DFT results

Q: What does r²SCAN give for Sc2CuZn2 intermetallic (C2/m)?
A: The real permittivity ε′ at 633 nm is -7.3 and the Im(ε) at 633 nm is 12.

Q: What does r²SCAN give for AgSSeY (R-3m)?
A: The volume is 23.3 Å³/atom.

Task: estimate the r²SCAN result for BaAu6Sn4 intermetallic (P-6).
Answer: Fermi-level density of states g(EF) in the presence of SOC 0.32 per eV per atom

Q: What does r2SCAN+rVV10 give for RbYSnS3 (rubidium yttrium tin sulfide) (Pnma)?
A: The ⟨q_Bader⟩(Rb) is 0.83 e, the ⟨q_Bader⟩(Y) is 2.03 e, the ⟨q_Bader⟩(Sn) is 0.87 e and the ⟨q_Bader⟩(S) is -1.24 e.